{"compound": "Ce₃Ni₂B₂N₃", "space_group": "I4/mmm", "method": "r2SCAN meta-GGA", "mean interband ε″ (800–2500 nm)": 25}